Simulation summary

Task: estimate the ωB97X-D3(BJ) result for gaseous Sn(hmds)(OH)⁺ (doublet, cation of: (bis(trimethylsilyl)amido)(hydroxo)tin).
Answer: Sn–N distance 2.195 Å, Sn–O distance 1.959 Å and N–Sn–O angle 84 °

Q: What does B3LYP-D4/C-PCM give for the transition state in the aqueous cleavage of the Sn-N bond of SnF3-NHSn(OH)3 (a cluster model of the oxidised surface of a nitride of Sn) by acid hydrolysis with H3O⁺ (3 further explicit waters, etchant at 1 mol/L, hydrolysis; at this point: Sn-N breaks and H transfer)?
A: The r(Sn–N_leaving) is 3.246 Å and the magnitude of the imaginary vibrational frequency is 111 1/cm.